Calculated properties

Formula & Symmetry & Case & Method & Remark & Result \\
\hline
zinc germanium arsenide & R3m & neutral Li_i defect, 28-atom simulation cell, with respect to the elemental phases & revPBE+D3(BJ) & doubtful: it includes the strain energy of another functional's geometry & E_f -1.02 eV \\
LaCo2Ge & R-3m & - & DFT-PBEsol & - & density of states within about 0.4 eV of the Fermi energy 0.975 states/eV per atom \\
Co2Zn11 & I-43m & neutral v_Co defect, 26 atoms/cell & DFT-PBEsol & - & density of states within about 0.4 eV of the Fermi energy 0.336 states/eV per atom \\
PbSn4Se5(110) surface & I4/mmm & 9.0 Å thick layer & DFT-PBEsol & - & EA 3.90 eV \\